Simulation summary

We ran PBEsol on a neutral Li vacancy (next to 8 Li) in Li3Tl (space group Fm-3m) (32-atom cell) and found that its DOS near EF (about ±0.4 eV) is 0.386 states/eV per atom. We ran HSE06 on As substituting for N (next to 3 Ca and 3 Zr) in Ca4Zr3TaN8 (space group R-3m) (1 in 16) and found that its DOS near EF (about ±0.4 eV) is 0.123 states/eV per atom. We ran PBEsol on substitutional Lu on the Sn site (LuSn) in SnNi3 (space group P6_3/mmc, no. 194) (1 in 6) and found that its DOS near EF (about ±0.4 eV) is 0.854 states/eV per atom. When Ga3CuBa2Ge4 (space group P-4m2, no. 115) is calculated with HSE12s, the DOS near EF (about ±0.4 eV) is 0.256 states/eV per atom.